Computed values

## Sn₃Te₄Se₂, sheet
revPBE results
remark: doubtful: it includes the strain energy of another functional's geometry
alloy formation energy referenced to the corresponding SnTe₂ and SnSe₂ sheets: 7.150 meV/atom